With transition-state theory on RPBE//r2SCAN+rVV10, we obtain for the reaction CH3(g) + H* → CH4(g) (abstraction by a radical) at a surface Si atom on 4H-SiC(11-20):H (A = 1.07 nm² per surface cell) (remark: r2SCAN+rVV10 missed its lab check on barriers) a log10 of the number of barrier crossings per second per free site from the gas at 1 Torr, 1100 °C of 3.2, a log10 of the number of barrier crossings per second per free site from the gas at 1 Torr, 1350 °C of 3.4 and a log10 of the number of barrier crossings per second per free site from the gas at 1 Torr, 1600 °C of 3.6.